Simulation summary

According to r²SCAN, Zr-site Rh (Rh<sub>Zr</sub>) in tetragonal zirconium(IV) oxide (remark: this charge state isn't settled) has a Bader charge of the Rh atom (defect charge +7) of 2.11 e and a Bader charge of the Rh atom (defect charge +6) of 2.00 e.